La$_9$Ba$_3$AsSe$_{15}$ (space group R3, No. 146) | r2SCAN+rVV10 | total magnetic moment per atom 0.00 μB per atom